Within MACE-MPA-0 (machine-learned potential), ZrTaSi (Pnma) is found to have a lowest optical phonon frequency at Γ (imaginary shown as negative) of 92.05 cm-1.